Calculated properties

HSE gives nitrogen substituting for oxygen in amorphous InGaZnO4 generated with a cooling rate of 3 K/ps (first shell of the O site before the defect is introduced: Zn at 1.99 Å, In at 2.03 and 2.05 Å) (remark: a learned potential made the glass; not checked against measurements, and a related check on crystals missed; a single hole may be bound too weakly; one site in one model) an effective electron correlation energy (U) of 0.28 eV. TASK gives H interstitial near the nitrided SiO2/4H-SiC interface on the polar (0001) and (000-1) faces (4.9 Å into the 4H-SiC from interface 1, the Si face, (0001), of 4H-SiC against nitrided SiO2, bonded to 1 C + 1 Si at charge +1, bonded to 2 Si at charge -1) (remark: one site in one model; its depth differs with its charge; the same calculation in HSE06 missed its lab check) an effective U for charge state 0 of -1.88 eV. HISS gives interstitial O in amorphous In-Ga-Zn oxide (In:Ga:Zn = 2:1:1) (at a site where it rests at charge 0 as a peroxide ion, with O bonded to Ga at 2.01 Å, In at 2.18 Å, and O bonded to In at 2.20 Å, In at 2.21 Å, In at 2.60 Å) (remark: a learned potential made the glass; not checked against measurements, and a related check on crystals missed; a single hole may be bound too weakly; one site in one model) an effective electron correlation energy (U) of -0.20 eV.